Calculations on NaCoS<sub>2</sub> (I-42d) with r2SCAN yield a magnetization M of 0.00 μB per atom.
Calculations on ThCo<sub>2</sub>As<sub>2</sub> (I4/mmm) with r2SCAN yield a density of 9.97 g/cm3, a formation energy with respect to competing phases of 63 meV per atom, an E<sub>coh</sub> of 4.94 eV atom⁻¹ and a total DOS at the Fermi energy of 0.30 per eV per atom.
With r2SCAN, we obtain for YIrSn (P-62m) a density of 10.49 g/cm3, a formation energy with respect to competing phases of -75 meV per atom, an E<sub>coh</sub> of 5.74 eV atom⁻¹ and a total DOS at the Fermi energy of 0.79 per eV per atom.
With PBE, we obtain for AcCdTl (P-62m) an E<sub>form</sub> of -0.35 eV atom⁻¹.
With r2SCAN, we obtain for MgIn (Pmma) (no spin) a density of 5.06 g/cm3, an E<sub>coh</sub> of 2.17 eV atom⁻¹ and a total DOS at the Fermi energy of 0.32 per eV per atom.
Calculations on ordered LiIn<sub>0.5</sub>Al<sub>0.5</sub>Sn (P-4m2) with r2SCAN yield a magnetization M of 0.00 μB per atom.
Calculations on Cs<sub>3</sub>La<sub>2</sub>Cl<sub>9</sub> (P-3m1) with HSE06 yield a computed energy gap of 5.87 eV.
Calculations on Tm<sub>3</sub>O<sub>3</sub>(BO<sub>3</sub>) (P2<sub>1</sub>/m) with PBE yield a density of 8.25 g/cm3 and a formation energy with respect to competing phases of 40 meV per atom.